Simulation summary

Tl₂Sb₂O(PO₄)₂ (space group C2/c) by r2SCAN → formation energy from the elements -1.8 eV/atom
Li2Ti3Fe2Co2Ge3 (space group Imm2) by r2SCAN+rVV10 → volume 12 A^3/atom